First-principles data

alpha-Al2O3, Se substituting for O, total magnetic moment 1 μB for q = +1 and 0 μB for q = 0 | HISS (remark: one charge is never the lowest (negative U); such values missed their lab check) | vertical emission energy for radiative capture of an electron by the defect in charge state +1 5.26 eV | E_abs for electron photoemission to the conduction band from q = 0 (vertical) 7.79 eV | vertical optical emission energy, defect to valence band, charge 0 before capture 1.65 eV | E_abs for hole photoemission to the valence band from q = +1 (vertical) 4.19 eV
HBr-adsorbed a-InGaZnO4 (12.0 HBr/nm², initially bare surface), A = 1.16 nm² per surface cell | r²SCAN+rVV10 (remark: a rebuilt layer, which a real surface needn't reach; one patch of a glass that a learned potential made) | mean Bader charge of added Br bonded to 1 Zn -0.59 e | d_Br-Zn (avg.), added Br bound to 1 Zn 2.350 angstrom
Rh(acac)(CO)2/H2O thermal ALD process for Rh on Rh(111), doses: 10 Pa for 2 s then 100 Pa for 10 s, with 5 s purges, acac: acetylacetonate | a mean-field microkinetic model on r²SCAN+rVV10//rev-vdW-DF2 (worse than guessing on published processes) (remark: this model missed its lab check; the model has no sink for the precursor's carbon, so any that stays limits growth; saturation is unsure, as dense layers rebuild the surface; the slab's lower magnetic state isn't used; no growth of Rh, with solid C favoured; that may be false, as this functional puts deposition too far uphill; not yet steady) | net per-cycle Rh growth at 100 °C 0.014 atoms/nm²
O at the Σ17 (410)[001] symmetric tilt grain boundary in fcc Cu, 1.26 solute atoms per nm² | DFT-PBEsol (remark: the same calculation in r2SCAN missed its lab check) | segregation energy at the most stable site, relative to the most stable site in bulk Cu (negative = bound) -1.28 eV
the gas-phase dissociative ionization e⁻ + GeCl2(py) → GeCl(py)⁺ + Cl + 2 e⁻, py: pyridine | PBE0-D3(BJ)//ωB97X-D3(BJ) (remark: not checked against measurements) | thermodynamic threshold energy at 0 K 9.87 eV
amorphous In-Ga-Zn oxide (In:Ga:Zn = 2:3:1), Ga atom (bonded to 5 O at 1.86 to 2.12 Å), defect-free, quenched sample 1 | HSE06 on r²SCAN geometries (remark: such values missed their lab check; a learned potential made the glass) | gallium-71 quadrupolar coupling C_Q 10.1 MHz
gas-phase dissociation Zn(nBu) → Zn + nBu | CCSD(T)//ωB97X-D3(BJ) (remark: not checked against measurements) | BDE at 0 K 0.58 eV
aqueous cleavage of the Si-N bond of SiH3-NHSiH3 (a cluster model of hydrogen-rich nitride or polysilazane) by F⁻, 3 extra explicit H2O, [etchant] = 1 M, associative pathway | ωB97M-V/C-PCM//B3LYP-D4 (remark: this method missed its lab check) | G_rel of the reactant complex (RC) at 25 °C, with the infinitely separated reactants set to zero 25.4 kJ/mol | ΔG of TS1 for Si-F bond formation at 25 °C with respect to the separate reactants 36.7 kJ/mol | free energy of intermediate 1 (adduct) at 25 °C with respect to the separated reactants 37.5 kJ/mol | free energy of the hydrogen-transfer transition state TS2 with respect to the isolated reactants at 25 °C 61.4 kJ/mol | ΔG of the second intermediate vs. separated reactants (adduct, 25 °C) 52.8 kJ/mol | relative Gibbs energy of the post-reaction complex (25 °C, separated reactants as zero) 7.1 kJ/mol
Aurivillius-phase SrBi2Ta2O9 (space group Cmc21), Nb on Bi's site | r²SCAN with HSE06 band edges (remark: a further charge may be stable) | maximum stable charge state, q_max 2 e | lowest stable charge state q 0.00 e
a-WO3 with 4.1 OH/nm² (W native oxide model), reaction [C2H3O2]* + MoO2Cl2 → Cl* + [C2H3O2]MoO2Cl at a full inhibitor layer of acetic acid (bound by AcOH + OH* → C2H3O2* + H2O; 3.4 per nm²), slab cell with a surface area of 1.46 nm² | r²SCAN+rVV10 (remark: one patch of a glass that a learned potential made) | net Bader charge of the reacting W atom at the TS 3.03 e | net Bader charge of the reacting O atom at the TS -1.25 e | net Bader charge of the reacting Mo atom at the TS 2.53 e | net Bader charge of the reacting Cl atom at the TS -0.56 e
amorphous In-Ga-Zn-O (In:Ga:Zn = 4:2:3), Ga atom (bonded to 4 O; 3.98 Å from the defect) at an O vacancy holding one H (charge -1; as H on metal; the missing O was bonded to 1 In, 1 Ga and 2 Zn; nearest metals Zn at 1.6 Å, In at 2.0 Å, In at 2.2 Å, Zn at 2.3 Å and Ga at 3.0 Å) | DFT-r2SCAN (remark: not checked against measurements; a learned potential made the glass; it may ionize in a larger cell; metals trap two of the electrons, and in HSE06 such forms are almost never as stable as charge +1; without the cell's charged background, about 0.2 eV higher per unit of positive charge; with the core hole its sign may differ) | Ga 1s XPS binding energy shift (initial-state approximation) referenced to the mean of all Ga sites in the defect-free film -0.28 eV | initial-state Ga 1s core-level binding energy shift relative to the same atom in the defect-free structure -0.18 eV
gallium phosphide (GaP), interstitial Mg, charge state +2, free-carrier scattering neglected, defect concentration 1 × 10²⁰ cm⁻³ | PBEsol (partly with r²SCAN force constants) + T-matrix and Boltzmann transport (remark: the same calculation in r2SCAN missed its lab check on dopants that give free carriers; the defect's scattering is probably a little low) | reduction in lattice thermal conductivity at 300 K 45 % | added lattice thermal resistivity Δ(1/κL) at 300 K 8.3 m K/kW
aqueous equilibrium [Ce(H2O)9]⁴⁺ ⇌ [Ce(OH)(H2O)7]³⁺ + H2O + H⁺ | r²SCAN-D4/SMD//B3LYP-D4 with no outer waters and a literature proton hydration energy (remark: the same calculation in ωB97M-V/SMD missed its lab check; the method's mean absolute error on like measurements is 4.0 log units) | pKa (25 °C) -9.8
Ag (space group Fm-3m, No. 225), under uniaxial tension along [110], all other stress components relaxed | DFT-r2SCAN | true tensile stress σ at ε = 1% 0.68 GPa | true tensile stress σ at ε = 2.5% 1.54 GPa | true tensile stress σ at ε = 5% 2.41 GPa | true tensile stress σ at ε = 6.2% 2.60 GPa | true tensile stress σ at ε = 6.9% 2.64 GPa | true tensile stress σ at ε = 7.5% 2.67 GPa
aluminum antimonide (AlSb) (space group F-43m, No. 216), intrinsic-type stacking fault on the (111) plane, εzz = −3% (z ∥ plane normal), enthalpy at the corresponding fixed σzz | LDA on r²SCAN geometries (remark: not checked against measurements) | fault energy per unit area 35.3 mJ/m²
amorphous SiO2 with 4.1 OH per nm², reaction Mo(C6H6)2 → Mo(C6H6)* + C6H6, 1.45 nm² cell, gas at 10 Pa | transition-state theory on r²SCAN+rVV10 (remark: this method missed its lab check on sticking probabilities; a lower path may exist; a structure isn't fully relaxed; one patch of a glass that a learned potential made; the adsorbed product is no minimum; the products lie above the transition state; the slab has a lower form; with estimated vibrations) | lg(r_net / s⁻¹) per site, competing pathways excluded, T = 150 °C -23.1 | lg(r_net / s⁻¹) per site, competing pathways excluded, T = 250 °C -18.1 | lg(r_net / s⁻¹) per site, competing pathways excluded, T = 350 °C -14.7 | lg(r_net / s⁻¹) per site, competing pathways excluded, T = 450 °C -12.3